Calculated properties

With DFT-r2SCAN, we obtain for a Zn atom (neighbours O at 1.88, 1.94, 2.05 and 2.06 Å; nearest metal Zn at 2.91 Å; 4.56 Å from the defect) at an O vacancy (charge +1; the missing O was bonded to 1 In and 2 Ga; nearest metals Ga at 1.7 Å, In at 2.2 Å, Ga at 2.5 Å, Zn at 3.0 Å and Ga at 3.5 Å) in a-InGaZnO4 at a low density of 5.53 g/cm³ (remark: not checked against measurements; a learned potential made the glass; it may ionize in a larger cell; the isotropic part lacks core polarization; this form is never the stable one in HSE06) a ⁶⁷Zn isotropic hyperfine parameter A_iso of 23.6 MHz, a smallest-magnitude principal value of the ⁶⁷Zn hyperfine tensor of 22.8 MHz, an intermediate-magnitude principal component of the zinc-67 hyperfine interaction of 23.0 MHz and a ⁶⁷Zn hyperfine principal value (largest in magnitude) of 25.1 MHz.
Calculations on flake-C13 adsorbed on Mo(110) (flake-C13: three fused rings of six bare carbon atoms, around one that they share) with rev-vdW-DF2 yield a shortest adsorbate-to-substrate C–Mo bond distance of 2.15 Å and a length of the longest C-C bond within the adsorbed species of 1.50 Å.
With DFT-r2SCAN, we obtain for the fcc Rh(111) / 7 atomic planes of Ta-terminated WC-type TaN(0001) / fcc Rh(111) junction (layers named in order from the bottom, domain matching 16:13:16 in surface cells, strain within 1%, close-packed rows offset in azimuth by 14° then 14° relative to the preceding layer, one lead twinned relative to the other) (remark: an idealized interface) an interlayer distance from the TaN to the overlying Rh of 2.24 Å, a shortest interfacial N-Rh distance, TaN to top Rh of 3.63 Å and a shortest interfacial Ta-Rh distance, TaN to top Rh of 2.46 Å.
Calculations on [Ta(HPO4)(OH)3(H2O)2] in aqueous solution (distorted octahedral, singlet, ligand bound by 1 phosphoryl O, protonated at phosphoryl O; ligand, in any protonation state: phosphate) with B3LYP-D4/C-PCM with no outer waters yield a bond distance d(O–H) for the H with the most positive atomic charge of 0.971 Å, a vibrational zero-point energy of 303.7 kJ/mol and a co-ordination number of the tantalum centre of 6.
Calculations on the decomposition of surface-bound W(CH2)(CH3)5 to surface-bound W(CH3)5 and CH2 on silicon-terminated tetragonal WSi2(112) with harmonic transition-state theory on r²SCAN+rVV10//rev-vdW-DF2 (remark: the same calculation in rev-vdW-DF2 missed its lab check on barriers; the surface itself rearranges; the barrier may be far too high, as the path may not begin at the reactant's lowest pose; no saddle, as the path falls straight to the products) yield a log10 of the forward rate coefficient in s⁻¹ at 200 °C of 9.1, a log10 of the forward rate coefficient in s⁻¹ at 300 °C of 9.4, a log10 of the forward rate coefficient in s⁻¹ at 400 °C of 9.6 and a base-10 logarithm of the per-site reverse rate constant in s⁻¹ at 300 °C and unit coverages of 5.6.
Calculations on loss of I⁺ from gas-phase SnBrI3⁺ leaving neutral SnBrI2 with ωB97M-V//ωB97X-D3(BJ) (remark: not checked against measurements) yield a 0 K dissociation energy of 3.23 eV.
With HSE06 on r²SCAN geometries, we obtain for an O atom (bonded to 1 In and 2 Ga; 3.08 Å from the defect) at interstitial H (charge +1; as a hydroxyl; nearest metals Ga at 2.3 Å, Zn at 2.5 Å, Ga at 2.5 Å, Ga at 2.5 Å and Zn at 2.8 Å) in a-InGaZnO (In:Ga:Zn = 1:4:1) (remark: such values missed their lab check; a learned potential made the glass) an electric quadrupole coupling constant C_Q of the O-17 nucleus of 5.41 MHz.
Calculations on an O vacancy (charge +1; the missing O was bonded to 1 In and 2 Ga; nearest metals Ga at 1.7 Å, In at 1.9 Å, Ga at 2.5 Å, Ga at 3.3 Å and In at 3.4 Å) in amorphous In-Ga oxide (In:Ga = 1:1) with DFT-r2SCAN (remark: not checked against measurements; a learned potential made the glass; this form is never the stable one in HSE06) yield an In, Ga and H hyperfine-induced ESR width (SD of the full spectrum about its centre) of 214.0 mT, an overall ESR hyperfine broadening from In, Ga and H nuclei (standard deviation σ, single dominant nucleus excluded) of 33.3 mT and a spin delocalization (participation ratio, fraction of the ~180-atom cell) of 0.045.
Calculations on Zn_Ti-v_Ti in NTi (at the energy minimum of the migration path) with DFT-r2SCAN (remark: a rival form or path lies close; not checked against measurements) yield a lowest principal elastic dipole moment (positive sign: defect expands the lattice) of -6.6 eV, a P2, elastic dipole tensor eigenvalue with P1 ≤ P2 ≤ P3 (positive for expansion) of -3.4 eV and an elastic dipole tensor, max. principal value (> 0 for expansion) of -3.4 eV.
Calculations on the etch step H2O2(g) → H2O (near the surface, with no covalent bond to it) + O (on the site's own Si and its neighbour Si), with the surface's Si-Si parted (the first reaction of H2O2 near the Si-Si back bond of (*Si)(*SiH)2Si(OH)) on Si(110) surface with each topmost Si atom bonded to one H atom (lateral cell size: 1.25 nm²) with transition-state theory on HSE06-D3(BJ)//r²SCAN+rVV10 with a ωB97M-V cluster correction (remark: r2SCAN+rVV10 missed its lab check on barriers; another bond may react more easily) yield a log10 of the reaction rate per free site in s⁻¹ from the gas phase at 1 Torr and 25 °C of -15.1, a log10 of the reaction rate per free site in s⁻¹ from the gas phase at 1 Torr and 250 °C of -7.8, a log10 of the reaction rate per free site in s⁻¹ from the gas phase at 1 Torr and 600 °C of -3.8, a decadic logarithm of the barrier-crossing rate constant in s⁻¹ from the adsorbed state at 25 °C of -9.3, a decadic logarithm of the barrier-crossing rate constant in s⁻¹ from the adsorbed state at 250 °C of -0.1 and a decadic logarithm of the barrier-crossing rate constant in s⁻¹ from the adsorbed state at 600 °C of 4.9.
Calculations on bis(cyclopentadienyl)ruthenium adsorbed on a full inhibitor layer of bis(dimethylamino)dimethylsilane (bound by SiMe2(NMe2)2 + H* → SiC4H12N* + C2H7N; 0.7 per nm²) on methylated amorphous SiO2 (a model of SiOCH), with 2.8 Si-CH3 and 1.4 OH per nm² (1.45 nm² cell, gas at 10 Pa) with transition-state theory on HSE06-D3(BJ)//r²SCAN+rVV10 (remark: not checked against measurements; one patch of a glass that a learned potential made; the slab may have a lower form; with estimated vibrations) yield a log₁₀ of the equilibrium fractional surface coverage of the undissociated molecule at 250 °C, reactions excluded of -6.3.
With PBEsol on HSE06 geometries, we obtain for Si_N-v_N in beta-N4Si3 (charge -3, spin 1/2, on the N site with 3 Si at a mean 1.74 Å and the N site with 3 Si at a mean 1.74 Å, about C1 symmetry, nucleus: Si with 3 N at 1.74 to 1.79 Å and 1 Si at 2.20 Å, 4.74 Å from the atom with the most spin) a spin-up minus spin-down electron count in the atom's Voronoi cell of 0.046 electrons.
Calculations on layered hexagonal AlN alloyed with Ga (16.7% of the cation sublattice), flat layers imposed (fully relaxed, single Al40Ga8N48 SQS) with r²SCAN+rVV10 yield an average AIM (Bader) charge of Al of 2.53 e, an average AIM (Bader) charge of Ga of 1.74 e and an average AIM (Bader) charge of N of -2.40 e.
With DFT-r2SCAN, we obtain for an O atom (bonded to 3 Ga; 3.81 Å from the defect) (the lower in shift of 2 such) at an O vacancy holding two H (charge 0; as two H on metals; the missing O was bonded to 4 Ga; nearest metals Ga at 1.6 Å, Ga at 2.1 Å, Ga at 2.3 Å, Ga at 2.3 Å and Ga at 3.2 Å) in a-In-Ga-O (cation ratio In:Ga = 1:2) (remark: not checked against measurements; a learned potential made the glass; with the core hole its sign may differ) an initial-state ΔBE(O 1s) vs. the O mean in the defect-free film of -0.30 eV and a ΔEB(O 1s, initial state) with respect to the same site in the defect-free cell of 0.01 eV.
With r²SCAN+rVV10, we obtain for a free-standing (-201) film of 6 cation layers cut from θ (C2/m) Al2O3 (indexed on a 11.8 × 2.9 × 5.6 Å cell, bare) (remark: not checked against measurements) a surface stress along the 2.90 Å cell edge (tensile positive) of -4.00 N/m, a surface stress perpendicular to the 2.90 Å cell edge (tensile positive) of -1.57 N/m and an abs. shear surface stress (along the 2.90 Å cell axis) of 0.00 N/m.
With DFT-r2SCAN, we obtain for C on O's site next to interstitial H in HfZrO4 (Pc) (polar orthorhombic phase, Hf and Zr in alternate (001) planes, charge -1, at a 4-fold site of O, C1 symmetry, local vibrational mode: the 2nd highest of 3, a bend or wag of H across its bond to C) a wave number within the harmonic approximation of 1017 cm⁻¹.
Calculations on an epitaxial Nb film lattice-matched in plane to bare W-terminated WC(0001) with rev-vdW-DF2 (remark: the same calculation in r2SCAN+rVV10 missed its lab check on wetting) yield an energy per atom to add ML 1, referenced to strain-free bulk metal (negative if wetting) of -0.07 eV, an energy per atom to add ML 2, referenced to strain-free bulk metal of 0.10 eV, an energy per atom to add ML 3, referenced to strain-free bulk metal of 0.08 eV and an excess surface energy of the monolayer-covered substrate over the bare substrate, bulk-metal reference of -0.15 J m-2.
With DFT-r2SCAN, we obtain for an In atom (bonded to 5 O and 1 H; to 5 O without the defect; 2.07 Å from the defect) at an O vacancy holding two H (charge 0; as two H on metals; the missing O was bonded to 1 In and 2 Zn; nearest metals Zn at 2.2 Å, In at 2.2 Å, Zn at 2.4 Å, In at 2.9 Å and Zn at 3.2 Å) in a-InGaZnO (In:Ga:Zn = 2:1:3) (remark: such values missed their lab check, which had only other elements; a learned potential made the glass) a ¹¹⁵In nuclear quadrupole coupling constant (C_Q) of -195 MHz and an electric field gradient asymmetry parameter of 0.45.
With r²SCAN on r²SCAN+rVV10 geometries, we obtain for one H2O molecule in amorphous-phase Si2N2O (closest guest–host pair H···O at 1.42 Å, in one cell's bottleneck, bounded by a ring of 7 Si, 5 N and 2 O and centred 1.79 Å from the nearest atom of the glass without the guest) (remark: not checked against measurements; a learned potential made the glass; for the intact gas, which may also react with the glass) a percolation barrier for permeation through the glass, measured from the free gas of 2.95 eV and a migration barrier from the lowest-energy site to the highest saddle point on the most favorable path through the glass of 3.38 eV.
With r²SCAN-D4/SMD//B3LYP-D4 with 12 explicit outer waters, we obtain for the aqueous half-reaction [RuF2(OH)3(H2O)]⁻ + H⁺ + e⁻ ⇌ [RuF2(OH)2(H2O)2]⁻ (remark: the method's mean absolute error on like measurements is 0.30 V) a standard reduction potential vs. SHE of 0.20 V.
Calculations on Ti3B4 (Immm) with optB88-vdW//rev-vdW-DF2 (remark: not checked against measurements) yield a formation energy of -0.93 eV atom⁻¹.
Calculations on an unsupported 8-cation-layer HfO2 (001) slab cleaved from the monoclinic P21/c phase (clean slab) with one-shot HSE06 on r²SCAN+rVV10 orbitals and geometries (remark: this method missed its lab check; the k-mesh can miss a band edge) yield an ionization energy from the bulk VBM averaged over both surfaces of 8.49 eV.
Calculations on a freestanding AlN thin film with (0001) orientation and 3 cation layers derived from the wurtzite structure (P63mc) ((2×2) surface cell of 33 Å², F⁻ added to the positive face and H⁺ to the negative face, 3 of each) with r²SCAN on r²SCAN+rVV10 geometries (remark: not checked against measurements) yield a surface formation energy (mean of both faces, relative to the crystal and free HF at 0 K) of -0.13 J m-2 and an energy relative to bulk wurtzite (P63mc) and isolated HF at 0 K of -45.9 meV per cation.
With ωB97M-V/SMD//B3LYP-D4, we obtain for the first transition state in the aqueous oxidation of the Si-Ge bond of Si(GeH3)(OH)2-GeH3 (a cluster model of SiGe) by H2O2 with HF (3 further explicit waters, etchant at 1 mol/L, its parts already together, multistep oxidation; at this point: Si-O forms and 3 H transfers) a bond order (Wiberg) of the Si–Ge linkage to the departing fragment of 0.93, an intrinsic atomic orbital partial charge on the central silicon atom of 1.09 e, an IAO charge on the leaving Ge of 0.20 e and a Wiberg index of the developing Si···O bond of 0.28.
Calculations on the Ge–Os pair (neutral atoms, isolated) (lowest-energy state found, classical scattering from the repulsive branch, as a function of c.m. collision energy) with scalar-relativistic CCSD(T) (remark: not checked against measurements; less sure, as one determinant describes the pair poorly) yield a momentum-transfer cross section at 100 eV of 4.59 Å².
Calculations on Br in place of one Nb atom 0.7 Å below the Si-terminated NbSi2(10-12) surface (Br relaxes off the site) with rev-vdW-DF2 (remark: this method missed its lab check on pure metals; a host atom moved far off its site; reference state: a host atom moved far off its site) yield a segregation energy ΔE_seg referenced to a like site 4.1 Å beneath the surface (negative values favour this site) of -4.79 eV.
Calculations on the (110) twin boundary in B20 CoSi with RPBE (remark: not checked against measurements; a lower structure may exist) yield an EGB of 0.921 J m-2.
With LAK on r²SCAN geometries, we obtain for the F-43m SiGe host with antimony incorporated at 1.56% of the silicon lattice positions (3.7×10²⁰ cm⁻³) (neutral dopants arranged periodically in an ordered alloy, fixed undoped r2SCAN cell, without spin-orbit interaction) (remark: not checked against measurements) a n/ND of 1.
Calculations on the reaction NH3(g) → NH2* + H* (dissociative adsorption; NH2 goes to the Ga atom and H to the N atom) at two bonded surface atoms (bare Ga and bare N) on bare GaN(10-10) slab with one Al replacing the nearest like top-layer atom that is not bonded to the active site (1.32 nm² simulation cell) with ωB97M-V//r²SCAN+rVV10 (remark: not checked against measurements) yield an energy of reaction, from isolated reactants to product of -2.18 eV.
Calculations on SiMe2Cl2 adsorbed on bare W(110) (intact molecule, surface coverage 0.88 nm^-2) with rev-vdW-DF2 (remark: at best metastable, as a reacted form is lower in r2SCAN+rVV10) yield a shortest Cl(adsorbate)-W(surface) bond length of 2.74 Å.
Calculations on gaseous ZnI2⁺ (doublet, cation of: zinc diiodide) with ωB97X-D3(BJ) yield a harmonic vibrational frequency of mode 1 of 4 (ascending order) of 46 cm⁻¹, a harmonic vibrational frequency of mode 2 of 4 (ascending order) of 50 cm⁻¹, a harmonic vibrational frequency of mode 3 of 4 (ascending order) of 134 cm⁻¹ and a harmonic vibrational frequency of mode 4 of 4 (ascending order) of 342 cm⁻¹.
With transition-state theory on ωB97M-V//PBE0-D3(BJ), we obtain for the gas-phase reaction SiH4 + NH3 → SiH3(NH2) + H2 (remark: not checked against measurements; the barrier from the reactants' complex may be much higher) a log10(k′/s⁻¹), with k′ the pseudo-first-order rate constant at 100 Pa co-reactant and 200 °C of -15.5, a log10(k′/s⁻¹), with k′ the pseudo-first-order rate constant at 100 Pa co-reactant and 300 °C of -12.1 and a log10(k′/s⁻¹), with k′ the pseudo-first-order rate constant at 100 Pa co-reactant and 400 °C of -9.7.